Computed values

Q: What does r²SCAN give for the (100) facet of ordered W0.25Mo0.75 [C2/m] (4.4 Å thin film)?
A: The E_surf is 2.98 J/m².

Task: estimate the MACE-MPA-0 (machine-learned potential) result for SnGeO4 [P-421m].
Answer: cell volume per atom 11.1 Å³ per atom

Q: What does PET-OMAD-S (machine-learned potential) give for a Bi dopant on a Sn site (Bi_Sn) (next to 4 Si) in Sn2Ge3Si7 [P3m1] (1 out of 6)?
A: The energy of substitution is 0.91 eV.

Q: What does RPBE give for the (111) facet of antifluorite diberyllium boride (15.8 Å thin film)?
A: The N(E) within ~0.2 eV of EF is 0.306 states/eV per atom.

Q: What does GGA-PBEsol give for the (010) facet of Au2O3 (gold(III) oxide) [Fdd2] (6.4 Å thin film)?
A: The IP is 6.60 eV.

Task: estimate the GGA-PBE result for Rb2Bi3 [Fmmm].
Answer: lattice parameter along the a axis 9.099 Å, length of lattice vector b 11.87 Å and cell parameter along the c axis 16.52 Å

Task: estimate the r²SCAN result for Ge2SiC [R3m].
Answer: N(E) within ~0.4 eV of EF 0.099 states/eV per atom

Task: estimate the GGA-PBEsol result for a Cd dopant on an Au site (Cd_Au) (2-fold site) in Au2P3 [C2/m] (1 out of 12).
Answer: energy of substitution 0.59 eV